1. PtRu [P6̄m2, hexagonal], biaxial ε_∥ = +1.5%, (112̄0) plane: WC density of states within about 0.2 eV of the Fermi energy 1.455 states/eV per atom, average Fermi velocity 3.505 10⁵ m/s